DFT results

Compound & Space group & System & Theory & Result & measured \\
\hline
MnAu₉Cu₂ & P4/mmm & - & DFT-r2SCAN & density of states within about 0.4 eV of the Fermi level 0.319 states/eV per atom; spin polarisation near the Fermi level -17.05 %; largest spin moment on one atom 4.314 μB & - \\
V2CrMo3Mn6 & I4mm & at 3 GPa & DFT-r2SCAN & density of states within about 0.4 eV of the Fermi level 0.971 states/eV per atom & - \\
In₈As₃Sb₅ & C222 & -0.8% uniaxial strain along [100] & DFT-PBEsol & density of states within about 0.4 eV of the Fermi level 0.423 states/eV per atom; uniaxial stress, positive in tension -0.503 GPa & - \\
magnetite (Fe₃O₄) & Fd3̄m & +3% shear strain between [110] and [001] & DFT-PBEsol & density of states within about 0.4 eV of the Fermi level 0.507 states/eV per atom; spin polarisation near the Fermi level -67.05 %; largest spin moment on one atom 3.517 μB; energy relative to the unstrained cell 1.718 meV/atom; shear stress 1.850 GPa & unstrained Fe3O4 (Fd-3m): ordered moment 3.82 μB (for Fe, A site, polarized neutron diffraction) \\
CaTaO₂ & C2/m & on the lattice of CaVO2 & TASK & density of states within about 0.4 eV of the Fermi level 0.336 states/eV per atom & - \\
Ag2CdSnS2Se2 & Ama2 & - & DFT-PBEsol & density of states within about 0.4 eV of the Fermi level 0.315 states/eV per atom; energy relative to the Fmm2 order 80.03 meV/atom & - \\
TaNb₃S₈ & Imm2 & - & SCAN+rVV10 & density of states within about 0.4 eV of the Fermi level 0.646 states/eV per atom & - \\
Y₅Ti₃N₈ & I4/mmm & C2/m order with 58% unlike pairs & TM & density of states within about 0.4 eV of the Fermi level 0.277 states/eV per atom & - \\
Hf₄ZrS₈Te₂ & P3m1 & - & DFT-PBEsol & density of states within about 0.4 eV of the Fermi level 0.246 states/eV per atom & - \\
HfNbTaTiC₄ & P1̄ & -2.4% biaxial strain in the (100) plane & DFT-r2SCAN & density of states within about 0.4 eV of the Fermi level 0.268 states/eV per atom; energy relative to the unstrained cell 26.29 meV/atom; mean in-plane stress, positive in tension -16.22 GPa & - \\
Pd₂SbTe₃ & P3̄m1 & - & DFT-HSE06 & density of states within about 0.4 eV of the Fermi level 0.384 states/eV per atom & - \\
Mg₄Ta₄FeRu₃Ni₄ & P4̄3m & - & DFT (LDA) & density of states within about 0.4 eV of the Fermi level 0.681 states/eV per atom & - \\
BaHg2 & Imma & - & DFT-HSE06 & density of states within about 0.4 eV of the Fermi level 0.639 states/eV per atom; shear modulus (Hill average) 6.62 GPa; Young's modulus (Hill average) 18.03 GPa; Poisson's ratio (Hill average) 0.362; longitudinal speed of sound in a polycrystal 1.812 km/s; transverse speed of sound in a polycrystal 0.842 km/s & - \\
CaMg₅ZnCu & C2/c & - & HSE12s & density of states within about 0.4 eV of the Fermi level 0.399 states/eV per atom & - \\
TiIrSi & Pnma & at 10 GPa & DFT (LDA) & density of states within about 0.4 eV of the Fermi level 0.632 states/eV per atom & - \\
Rh₄Ni₃PtGe₄ & P4̄3m & at 3 GPa & DFT-PBEsol & density of states within about 0.4 eV of the Fermi level 0.449 states/eV per atom & - \\